Computed values

r2SCAN run on C1 Eu2 Ge1 Ir2 in Immm, 193Ir Mössbauer spectroscopy finished: electric quadrupole splitting at the iridium nucleus = -7.43 mm/s, EFG Vzz (Ir) = -45.2 ×10²¹ V/m², (Vxx − Vyy)/Vzz at the Ir site = 0.64
r2SCAN run on Au2 Fr2 Tl1 in C2/c, 197Au Mössbauer spectroscopy finished: electric quadrupole splitting at the gold nucleus = 1.76 mm/s, EFG Vzz (Au) = 16.0 ×10²¹ V/m², (Vxx − Vyy)/Vzz at the Au site = 0.48
r2SCAN run on Au1 Rh1 V6 in Pm-3, 197Au Mössbauer spectroscopy finished: electric quadrupole splitting at the gold nucleus = -0.07 mm/s, EFG Vzz (Au) = -0.64 ×10²¹ V/m², (Vxx − Vyy)/Vzz at the Au site = 0.76
r2SCAN run on Au2 Ca3 In9 in Immm, 197Au Mössbauer spectroscopy finished: electric quadrupole splitting at the gold nucleus = -0.47 mm/s, EFG Vzz (Au) = -4.24 ×10²¹ V/m², (Vxx − Vyy)/Vzz at the Au site = 0.59
r2SCAN run on CaCoAuP in P4/nmm finished: EFG Vzz (Au) = 42.3 ×10²¹ V/m², (Vxx − Vyy)/Vzz at the Au site = 0.00, magnitude of CQ(Au) = 560 MHz, highest ν_NQR(Au) = 280 MHz
r2SCAN run on Pt1 Ru2 Ta3 in Pmma finished: (Vxx − Vyy)/Vzz at the Ru site = 0.66, EFG Vzz (Pt) = 19.5 ×10²¹ V/m², (Vxx − Vyy)/Vzz at the Pt site = 0.19
r²SCAN with HSE06 band edges run on Tl on top of SiGe(100) finished: Schottky barrier to the valence band = 0.17 eV
r²SCAN+SOC run on Mg1 O6 Pd1 Te1 in P-31c finished: intrinsic a-axis conductivity per unit relaxation time (σa/τ) at T = 900 K = 5.4e-05 ×10¹⁸ per Ω m s, intrinsic σ/τ along c at 900 K = 6.3e-05 ×10¹⁸ per Ω m s
G0W0 from r²SCAN run on AgIO3 (silver(I) iodate) in Pca2_1, after r2SCAN+rVV10 structural relaxation finished: computed min. direct gap = 4.45 eV [expt.: band gap 3.4 eV (approximate value)]
r²SCAN+SOC run on Cr4GaGeC2 in P-6m2 finished: magneto-crystalline anisotropy energy density K_MCA = -0.23 MJ/m³, E_MAE = -0.034 meV per magnetic atom
r2SCAN run on Au2 Mg2 Y1 Zn2 in R-3m, 197Au Mössbauer spectroscopy finished: electric quadrupole splitting at the gold nucleus = 2.18 mm/s, EFG Vzz (Au) = 20.6 ×10²¹ V/m², (Vxx − Vyy)/Vzz at the Au site = 0.00
r²SCAN+SOC run on Ag1 Co2 Ti2 in P4/mbm finished: magneto-crystalline anisotropy energy density K_MCA = 0.27 MJ/m³, E_MAE = 0.058 meV per magnetic atom
HSE06+SOC run on Ag3 As1 Se4 in I-42m finished: Seebeck coefficient Sa of the undoped material at 300 K = -743 μV/K, Seebeck coefficient Sa of the undoped material at 600 K = -348 μV/K, Seebeck coefficient Sa of the undoped material at 900 K = -224 μV/K, c-axis Seebeck coefficient αc (undoped, T = 300 K) = -692 μV/K, c-axis Seebeck coefficient αc (undoped, T = 600 K) = -328 μV/K, c-axis Seebeck coefficient αc (undoped, T = 900 K) = -198 μV/K
r²SCAN+SOC run on B2 Ge1 Rh5 Sc2 in P4/mbm (remark: The undoped crystal's own electrons and holes change the coefficient by 10 μV/K or more up to 10²¹ per cm³ at 300 K, up to 10²¹ at 600 K and up to 10²¹ at 900 K, and the second set's often at heavier doping and lower temperature too. Those values, of which some even have their sign reversed, hang on the overlap, and on giving electrons and holes the same relaxation time. r2SCAN can close a real gap. HSE06 gives these bands no gap) finished: S_undoped(300 K) with DOS scattering = 0 μV/K, S_undoped(600 K) with DOS scattering = -7 μV/K
r²SCAN+rVV10 run on Au1 Rb2 Sb1 in Cmcm finished: EFG Vzz (Au) = -49.7 ×10²¹ V/m², (Vxx − Vyy)/Vzz at the Au site = 0.07
HSE06 run on Cl2 H1 Pa1 in R3m finished: computed min. direct gap = 0.18 eV